DFT results

Pd2Bi (I4/mmm, No. 139) by r²SCAN → net magnetic moment 0.00 μB per atom
GaAs with 40% AlAs, doped with 10^19.5 cm⁻³ Be, grown at 900 °C with anion share 0.7 by HSE (33% exact exchange) defect energies in mass action → supersaturation -0.0802 eV